Calculated properties

Crystal; Symmetry; Case; Method; Remark; Result
HfZrO4; Pc; Sc dopant on a Hf site adjacent to a F dopant on an O site, ordered alloy, lowest-energy configuration for each charge state; DD-r²SCAN; not checked against measurements; "relaxation volume (charge -2, Fermi level at the valence band top) 6.4 Å³; relaxation volume (charge -2, Fermi level at the conduction band bottom) 2.1 Å³; slope of the formation energy with tensile biaxial strain in the (001) plane (charge -2, Fermi level at the valence band top) -42 meV/%; slope of the formation energy with tensile strain under uniaxial stress along [100] (charge -2, Fermi level at the valence band top) 47 meV/%"
bare, unpassivated (101) surface of the anatase polymorph of TiO2; -; O atom (bonded to C, and to Ti of the surface) of intact adsorbed EtCOOH, coverage 0.86 × 10¹⁴ cm⁻²; r²SCAN+rVV10; -; "bond length O-C 1.24 Å; bond length O-Ti (to the surface) 2.09 Å; height above the adsorbate-free surface's top heavy atom 1.2 Å"
m-ZrO2; -; Pt dopant on a Zr site, charge +1, spin 1/2, about C1 symmetry, nucleus: O with 1 Pt at 1.93 Å and 2 Zr at 2.34 to 2.38 Å, with the most spin; r²SCAN on HSE06 geometries; -; "quadrupole coupling eQVzz/h of ¹⁷O 8.54 MHz; net spin on the atom (in its Voronoi cell) 0.488 electrons"
reaction between adsorbed H2O and one oxygen adatom forming 2 surface-bound OH species on the (100) face of iridium; -; -; harmonic transition-state theory on rev-vdW-DF2; "this method missed its lab check on barriers; a lower minimum lies just before the saddle"; "log10 of the forward rate constant in s⁻¹ (200 °C, per site at unit coverages) 13.0; log10 of the forward rate constant in s⁻¹ (300 °C, per site at unit coverages) 13.1; log10 of the forward rate constant in s⁻¹ (400 °C, per site at unit coverages) 13.1"
gaseous MoO2(NH2)(iPr-amd); -; name: amido(N,N'-diisopropylacetamidinato)dioxomolybdenum; binary-encounter-Bethe (BEB) theory on G0W0 levels//ωB97X-D3(BJ); not checked against measurements; "total electron-impact ionization cross section at 10 eV 0.381 Å²; total electron-impact ionization cross section at 12 eV 1.37 Å²; total electron-impact ionization cross section at 15 eV 4.95 Å²; total electron-impact ionization cross section at 20 eV 13.1 Å²; total electron-impact ionization cross section at 30 eV 25.0 Å²; total electron-impact ionization cross section at 50 eV 35.2 Å²"
H interstitial near the a-SiO2/β-Ga2O3(010) interface; -; site in a-SiO2 at 0.6 Å from interface no. 2, bound to 1 O in the +1 state and to 1 Ga in the -1 state; HISS; "one site in one model; a metastable level in HSE06; the same calculation in HSE06 missed its lab check"; transition level above valence band of β-Ga2O3 (0/-1) 2.18 eV
Al4Sb3As; P-43m; Re dopant on an Al site, chemically ordered alloy; r²SCAN+rVV10 with HSE06 band edges; such peaks were too low in GaN; emission peak if radiative (electron capture at charge +1) 0.86 eV
β-Ga2O3; C2/m; C on O's site next to a vacancy of O, on the O site with 3 Ga neighbours at a mean 1.91 Å and the O site with 4 Ga neighbours at a mean 2.01 Å, net spin 0 μB at charge 0 and 1 μB at charge -1; DD-r²SCAN; one charge is never the lowest (negative U); "transition level above valence band (0/-1) 4.57 eV; transition level below conduction band (0/-1) 0.97 eV"
amorphous Al2O3 on β-Ga2O3(-201); -; "Al atom (bonded to 6 O at 1.91 to 2.14 Å; 3.5 Å from the defect's centre; 4.6 Å into the amorphous Al2O3 from the other interface) at interstitial H (charge +1; 4.5 Å into the amorphous Al2O3 from the interface) in a stack"; HSE06 ΔSCF; "atoms' shifts narrowly missed their lab check; one small model of the interface; the glass has partly ordered; includes a wider rearrangement of the stack; the frozen core made Al's shifts 12% off in test molecules"; core-level Al 2p binding-energy shift (relative to the mean line inside the amorphous Al2O3 without the defect) 0.52 eV
AlSb (F-43m) with C on 3.12% of the Sb sites (5.4×10²⁰ cm⁻³); -; periodic array of neutral dopants, at the undoped r2SCAN+rVV10 lattice, no spin-orbit coupling; HSE06 on r²SCAN geometries; this method missed its lab check; "calculated change in the band gap (undoped host with as many holes in jellium) 0.001 eV; optical effective mass (undoped host with as many holes in jellium) 0.412 m_e; unscreened plasma energy (undoped host with as many holes in jellium) 1.34 eV"
MgZnO2; Pmc21; Bi on Zn's site, an ordered alloy; DD-RSH-CAM; -; "distance from the Bi atom to its nearest neighbour, O (charge +3) 1.99 Å; displacement of the Bi atom from the lattice site (charge +3) 0.24 Å; distance from the Bi atom to its nearest neighbour, O (charge +2) 2.08 Å; displacement of the Bi atom from the lattice site (charge +2) 0.07 Å; distance from the Bi atom to its nearest neighbour, O (charge +1) 2.18 Å; displacement of the Bi atom from the lattice site (charge +1) 0.03 Å"
H2(a) → 2 H(a) over Mo(110) predosed with I to 6.2 atoms/nm²; -; in-plane cell area 1.12 nm²; r²SCAN+rVV10//rev-vdW-DF2; the same calculation in rev-vdW-DF2 missed its lab check on clean surfaces' barriers; "activation barrier from the adsorbed reactant 0.05 eV; reverse activation barrier from the separately adsorbed products 1.24 eV; energy of the transition state relative to the gas-phase reactant -0.20 eV; energy of the transition state less that on the clean surface, both relative to the gas 0.25 eV"
hydrogen diffusion along the CSL heterointerface of Mo(110) and Ti-terminated TiN(111); -; 14:13 surface unit cells, twist angle 0.8°, in-plane strain in TiN of 0.2% and -2.7%; RPBE; "the same calculation in r2SCAN missed its lab check; an idealized interface"; "migration barrier of the interstitial H (along [-111]) 0.59 eV; migration barrier of the interstitial H (along [1-12]) 0.59 eV"
InP; -; Pd dopant on an In site, N↑ − N↓ equivalent to 2 μB at q = +1 and 3 μB at q = 0; DFT (r2SCAN); "the same atoms are lower as another defect; the spin is unsure; from an extrapolated curve; such barriers missed their lab check, and real ones can be far lower"; classical capture barrier from the configuration-coordinate curves (hole capture at charge 0) 0.00 eV
HfO2; Pca21; La on Hf's site next to a vacancy of O, charge 0, spin 1/2, on the O site with 3 Hf at a mean 2.10 Å, about C1 symmetry, nucleus: Hf with 6 O at 2.03 to 2.21 Å, 3.57 Å from the atom with the most spin; DD-PBE0 on HSE06 geometries; the electron may be partly the host's own; net spin on the atom (in its Voronoi cell) 0.168 electrons
isolated Pt adatom on Cl-terminated Si(100)-(2×1) (one Cl per dimer atom); -; -; HSE06//r²SCAN+rVV10; "the same calculation in r2SCAN+rVV10 missed its lab check on barriers; the adatom is metastable, as it's lower once it enters or rearranges the surface; it may sink or react before it hops"; "hopping diffusion barrier in the easiest direction 0.343 eV; hopping diffusion barrier in the second easiest direction 0.979 eV"
Mn at the coincidence interface of Ir(111) with bcc Ta(110); -; 1 solute per 0.77 nm², 6:5 surface unit cell match, twist angle 19.5°, Ta strain 0.8% and -1.3%; DFT (r2SCAN); "this method missed its lab check; an idealized interface, with no sites tried inside the Ta; the conductor would break within itself first"; "Rice-Wang change in the work of separation per solute atom (negative if embrittling) (solute on the Ir fracture surface) -0.24 eV; change in the work of separation per area (solute on the Ir fracture surface) -0.05 J/m²"
gaseous IrO(C2H4)(acac); -; acac: acetylacetonate; ωB97M-V//ωB97X-D3(BJ); "the singlet is spin-contaminated, so the true gap may be twice this; strong spin-orbit coupling is left out"; energy of the singlet relative to the triplet 33.4 kJ/mol
transition state 1 of the aqueous SiF3-NHSiH3 + H3PO4 reaction (Si-N cleavage, silicon nitride cluster model); -; "6 further explicit waters, etchant at 1 mol/L, associative path; at this point: Si-O forms"; ωB97M-V/SMD//B3LYP-D4; -; "Si-N Wiberg bond order (bond to the leaving group) 0.85; intrinsic atomic orbital charge on the central Si 2.01 e; intrinsic atomic orbital charge on the leaving N -1.20 e; Si-O Wiberg bond order (forming bond) 0.20"
amorphous Ta2O5 surface at a coverage of 4.7 OH per nm²; -; "surface O atom (bonded to 2 Ta, and to Hf of the adsorbate; 1.9 Å below the adsorbate-free surface's top heavy atom; one of 2 alike) beside the adsorbed product of the step O-Hf(C5H5)(NMe2)2* + H2O → O-Hf(C5H5)(NMe2)(OH)* + HNMe2 (earlier: HfCp(NMe2)3 binds at O-H and loses NMe2 as HNMe2), coverage 0.79 × 10¹⁴ cm⁻²"; r²SCAN+rVV10; "one small patch, and a learned potential made the glass; the surface is metastable, as it has a lower form; the product may have lower forms"; "shortest bond length O-Ta 2.05 Å; longest bond length O-Ta 2.07 Å; bond length O-Hf (to the adsorbate) 2.07 Å"
(0001) surface of β-Si3N4 terminated by OH (6.0 nm⁻²) and NH (6.0 nm⁻²); -; etch step (*N)2(*NH)Si(OH) + H2O(g) + H2O(g) → (*N)2Si(OH)2···*NH2 + H2O(g) (H2O adding across the Si-N back bond (to *NH), with a second H2O as the proton's relay), simulation cell of 1.50 nm²; r²SCAN+rVV10; "this method missed its lab check on barriers; a higher saddle may lie on the way; the surface is metastable, as it has a lower form"; "activation barrier (from the adsorbed state) 2.88 eV; transition-state energy (relative to the separated reactants) 1.55 eV; reverse barrier (from the adsorbed products) 1.20 eV"
m-ZrO2 (space group P21/c) with substitutional Y at 6.25% of cation sites and H at 3.12% of anion sites; -; zero pressure, one Zr30Y2O62H2 SQS; HSE06 on r²SCAN+rVV10 geometries; not checked against measurements; "highest filled level relative to the polar Pca21 phase's (aligned at the anions) -0.03 eV; lowest empty level relative to the polar Pca21 phase's (aligned at the anions) -0.13 eV"
the reaction Al(CH3)3* → Al(CH3)2* + CH3* on Al/Sc-terminated Al3Sc(111) precovered with 7.7 Br per nm²; -; 1.16 nm² cell; r²SCAN+rVV10//rev-vdW-DF2; "the same calculation in rev-vdW-DF2 missed its lab check on clean surfaces' barriers; it binds differently on the clean surface"; energy of the transition state less that on the clean surface, both relative to the gas 2.08 eV
TiAlN2; I41/amd; vacancy-mediated migration of Pd, atomically ordered alloy, impurity substituting for nitrogen and paired with a vacant nitrogen site; DFT (r2SCAN); not checked against measurements; solute-vacancy binding energy (positive if they attract) 1.13 eV
sapphire (Al2O3); -; interstitial Mo, charge +2, spin 1, about S6 symmetry, nucleus: O with 4 Al at 1.81 to 1.98 Å, 4.47 Å from the atom with the most spin, mean of 6 alike; hybrid DFT (HSE06); -; "principal ¹⁷O hyperfine value (smallest in size) -0.08 MHz; principal ¹⁷O hyperfine value (middle in size) -0.10 MHz; principal ¹⁷O hyperfine value (largest in size) -0.58 MHz; core-polarization part of the isotropic ¹⁷O hyperfine coupling 0.04 MHz"
cubic Y2O3; Ia-3; Zr on Y's site next to interstitial O, charge +1, on the Y site with 6 O at 2.25 to 2.33 Å; DFT (r2SCAN); such values missed their lab check; "initial-state O 1s binding-energy shift from the perfect crystal (one atom 3.1 Å from the defect's centre) 0.72 eV; initial-state O 1s binding-energy shift from the perfect crystal (one atom 3.5 Å from the defect's centre) 0.23 eV; initial-state O 1s binding-energy shift from the perfect crystal (one atom 3.8 Å from the defect's centre) 0.25 eV; initial-state O 1s binding-energy shift from the perfect crystal (one atom 3.9 Å from the defect's centre) 0.24 eV; initial-state O 1s binding-energy shift from the perfect crystal (one atom 4.1 Å from the defect's centre) 0.39 eV"
near-interface V_O for SiO2 on the polar c-plane faces of 4H-SiC; -; 3.1 Å into the amorphous SiO2 from interface 1, the Si face, (0001), of 4H-SiC against SiO2, total charge 0, reaction: Si-Si + NH3 → Si-NH2 + H-Si; HISS; "one path at one site in one model; the bonds that change differ from those named; an end point may not be fully relaxed; the products have a lower arrangement; not checked against measurements"; reverse barrier 2.05 eV
short-circuited CoSi2(001)/Hf0.5Zr0.5O2(001)/CoSi2(001) capacitor with a ferroelectric Pca2_1 film and Si-terminated electrodes; -; 8 cation planes thick, ordered alloy, fluorite-type CoSi2 strained to fit the film, abrupt single-domain model, polarization counted from cubic fluorite, with 1/2 O added and 1/2 H added for each outermost cation at its top interface, polarized away from the top interface; PBEsol with a finer k-mesh on r²SCAN+rVV10 geometries; "the same calculation in HSE06 missed its lab check; the electrode is strained by up to 5.1%; an electrode reconstructed"; "electron barrier (interface that the polarization points away from) 2.05 eV; electron barrier (interface that the polarization points toward) 1.38 eV; hole barrier (interface that the polarization points away from) 1.97 eV; hole barrier (interface that the polarization points toward) 2.64 eV"
Ti; P63/mmc; vacancy-mediated migration of Os, substituting for Ti, as a complex with a vacant Ti site; optB86b-vdW on r²SCAN geometries; "not checked against measurements; a lower path may be missing"; "migration barrier (within the (001) plane) 0.89 eV; upper bound on the migration barrier (in all three dimensions) 1.02 eV; top of the highest hop in which the guest moves (above the lowest guest-vacancy pair) 0.89 eV"
4H-SiC; -; F dopant on a C site adjacent to a C-on-Si antisite defect, at the h site of Si and the k site of C, spin moment 1 μB in charge state +2 and 0 μB in charge state +1; DFT (r2SCAN); "may be a broken-symmetry spin state; this method missed its lab check"; "transition level above valence band (+2/+1) 1.32 eV; transition level below conduction band (+2/+1) 1.28 eV"
O interstitial (O_i) near the interface, m-ZrO2(001) on a-SiO2; -; host a-SiO2, depth from interface 1: 4.1 Å, bonded neighbors: 2 Si at q = 0, 2 Si at q = -2; HISS; "one site in one model; includes a wider rearrangement of the stack; the defect moves or rebonds away from this site; not converged with the cell's size; its depth differs with its charge; the same calculation in HSE06 missed its lab check"; effective correlation energy U (charge -1) -1.40 eV
zinc-blende SiGe; -; Ge vacancy adjacent to a Ga dopant on a Si site, chemically ordered alloy, total spin moment of 1 μ_B in the 0 charge state and 2 μ_B in the -1 charge state; hybrid DFT (HSE06); "the same atoms are lower as another defect; the spin is unsure; the carrier changes its orbital on the way; from an extrapolated curve; such barriers missed their lab check, and real ones can be far lower"; classical capture barrier from the configuration-coordinate curves (electron capture at charge 0) 0.33 eV